{"compound": "clean silicon (001) 2×1 surface under an equibiaxial in-plane strain of +1.5%", "system": "reaction SiH3CH3(g) → SiH2CH3* + H* (dissociative adsorption) at the two atoms of one dimer (bare Si and bare Si), 2.44 nm² simulation cell", "method": "r²SCAN+rVV10", "remark": "this method missed its lab check on barriers", "energy barrier measured from the adsorbed state [eV]": 0.23, "E_TS − E(separated reactants) [eV]": -0.35, "barrier for the reverse reaction [eV]": 2.02}
{"compound": "amorphous SiO2 surface with an OH density of 4.1 nm⁻²", "system": "reaction O-H* + (O)2AlMe* → (O)3Al* + CH4 (later ligand exchange; following O-H* + AlMe3 → O-AlMe2* + CH4 and then O-H* + O-AlMe2* → (O)2AlMe* + CH4; the grafted Al is bonded to two O and one OH of the surface), 1.45 nm² simulation cell", "method": "RPBE//r²SCAN+rVV10", "remark": "r2SCAN+rVV10 missed its lab check on barriers; one patch of a glass that a learned potential made", "activation energy E_a [eV]": 1.07}